Computed values

We ran PBEsol on a (11-20)-oriented surface of Ta4C2N in No. 166 (4.7-Å-thick slab) and found that its calculated energy band gap is 0.00 eV.